PBEsol predicts that NbSi4Ta2Zr (Pmmm) (pressure: 6 GPa) has a density of states within about 0.2 eV of the Fermi level of 0.457 states/eV per atom. rSCAN predicts that CCo3Fe3Ga2 (P4mm) (pressure: 6 GPa) has a density of states within about 0.2 eV of the Fermi level of 0.581 states/eV per atom, a spin polarisation near the Fermi level of -15.39 % and a largest spin moment on one atom of 2.751 μB.